In5P2As3 [R3m, no. 160] by optB88-vdW (remark: doubtful: it includes the strain energy of another functional's geometry) => heat of formation -0.20 eV atom⁻¹
Li6CoMnN4 [I222] by PET-OMat-S (machine-learned potential) => heat of formation -0.50 eV atom⁻¹
HfTiSe2Te2 [P3m1] by rVV10 => heat of formation -0.93 eV atom⁻¹
Sn2ScCuO6 [R3, no. 146] by DFT (PBE) => heat of formation -1.83 eV atom⁻¹
TiWSe4 [P-6m2, no. 187] by DFT (PBEsol) (remark: doubtful: it includes the strain energy of another functional's geometry) => heat of formation -0.77 eV atom⁻¹
VZrSiGe [Pmm2, no. 25] by DFT (PBEsol) (remark: doubtful: it includes the strain energy of another functional's geometry) => heat of formation -0.44 eV atom⁻¹
LiCuTa2O6 [R3] by SevenNet-0+D3(BJ) (machine-learned potential) => heat of formation -2.41 eV atom⁻¹
Pb2SeTe [P4/mmm, no. 123] by rSCAN (remark: doubtful: it includes the strain energy of another functional's geometry) => heat of formation -0.54 eV atom⁻¹
InI, 2D form by DFT (r2SCAN) (remark: doubtful: it includes the strain energy of another functional's geometry) => heat of formation -0.58 eV atom⁻¹
Zn4CdSSe4 [Imm2, no. 44] by DFT-LDA (remark: doubtful: it includes the strain energy of another functional's geometry) => heat of formation -0.64 eV atom⁻¹
W2In2BC [Amm2] by MACE-MPA-0 (machine-learned potential) => heat of formation 0.31 eV atom⁻¹
CaHgSn2 [P4/mmm] by DFT (PBE) => heat of formation -0.37 eV atom⁻¹